Simulation summary

| crystal | space group | system | method | E − E(I212121 ordering) [meV/atom] |
|---|---|---|---|---|
| CdGePSb | Pc, monoclinic | P1-type order, 50% pairs of dissimilar atoms | DFT-PBEsol | 13.47 |